First-principles data

Task: estimate the r2SCAN result for orthorhombic ordered HfSi<sub>0.5</sub>Ge<sub>0.5</sub>O<sub>4</sub> [Cmmm].
Answer: average volume per atom 10.5 Å³ per atom